DFT results

Calculations on the Ta–Sc complex (Ta_Hf–Sc_Hf) in monoclinic HfO₂ in P2₁/c (charge 0) with r2SCAN (remark: such values missed their lab check) yield an initial-state O 1s ΔBE referenced to the defect-free host (1 atom, distance to defect center 3.1 Å, algebraic minimum over 2 nonequivalent sites at that distance) of -0.17 eV, an initial-state O 1s core-level shift (CLS, binding-energy scale) from pristine bulk for one atom in the shell 3.1 Å from the defect center, higher in value of the shell's 2 site classes of 0.23 eV, a defect-induced change in the 1s binding energy of one oxygen atom 3.3 Å from the center of the defect (initial-state model, relative to the perfect crystal) of 0.26 eV, a defect-induced change in the 1s binding energy of one oxygen atom 3.4 Å from the center of the defect (initial-state model, relative to the perfect crystal) of -0.24 eV, a defect-induced change in the 1s binding energy of one oxygen atom 3.8 Å from the center of the defect (initial-state model, relative to the perfect crystal) of 0.22 eV and a defect-induced change in the 1s binding energy of one oxygen atom 3.9 Å from the center of the defect (initial-state model, relative to the perfect crystal) of -0.25 eV.